Simulation summary

monoclinic HfO2, Si–F defect pair (Si_Hf–F_O), q = +1, 3-coordinate O site, point group C1 by HSE06 at r²SCAN's lattice => ⟨d(Si–O)⟩ over 2 O neighbors of the defect Si 1.724 Å, minimum F-Hf bond distance at the defect site 2.115 Å